Calculated properties

Task: estimate the r2SCAN result for SrAu6In4 (P-6).
Answer: nearest neighbours (Au–In) 2.67 Å, nearest neighbours (Au–Au) 2.85 Å and nearest neighbours (Sr–Au) 3.39 Å

Q: What does r2SCAN give for Ca2BN2F (Pnma, #62)?
A: The bulk modulus is 84 GPa.

Q: What does r2SCAN give for the 197Au Mössbauer spectrum of PdAuZnIn (F-43m)?
A: The quadrupole splitting (Au) is 0.00 mm/s.

Task: estimate the r2SCAN result for Sc2Mo4Si5 (Ibam, #72).
Answer: resistivity times mean free path along worst axis 51.3 ×10⁻¹⁶ Ω m²

Task: estimate the r2SCAN result for SrBi2F11 (Ibam, #72).
Answer: field gradient Vzz (Sr) 1.69 ×10²¹ V/m², field gradient's asymmetry (Sr) 0.55, quadrupole coupling size (Sr) 12.4 MHz, highest NQR line (Sr) 2.02 MHz, field gradient Vzz (Bi) 27.6 ×10²¹ V/m² and field gradient's asymmetry (Bi) 0.03

Task: estimate the r²SCAN+rVV10 result for PbGa2NpBr8 (P2/m, #10).
Answer: nearest neighbours (Np–Br) 2.71 Å, nearest neighbours (Ga–Br) 2.85 Å and nearest neighbours (Pb–Br) 2.99 Å

Q: What does r²SCAN+rVV10 give for Pb3Ga2I8 (C2/m)?
A: The mean Bader charge (Pb) is 0.99 e, the mean Bader charge (Ga) is 0.60 e and the mean Bader charge (I) is -0.52 e.

Task: estimate the r2SCAN result for Ta4FeNi (I422, #97).
Answer: states at the Fermi level 0.83 per eV per atom

Q: What does r²SCAN+U+rVV10 give for KMnICl2 (P21/m, #11)?
A: The sizes of spin moments (with spin-orbit coupling, Mn) is 4.33 μB.

Q: What does r²SCAN+U+rVV10 give for RbMoBr3Cl3 (Cm)?
A: The site moments (Mo) is 0.86 μB.

Task: estimate the r²SCAN+rVV10 result for AgSb4Se7 (P-3m1, #164).
Answer: mean Bader basin volume (Ag) 18.4 Å³, mean Bader basin volume (Sb) 21.9 Å³ and mean Bader basin volume (Se) 29.1 Å³

Task: estimate the r2SCAN result for Ni2VGa (I4/mmm, #139).
Answer: colour CIELAB (L*) 77, colour CIELAB (a*) -2, colour CIELAB (b*) -5 and colour CIELAB (C*) 5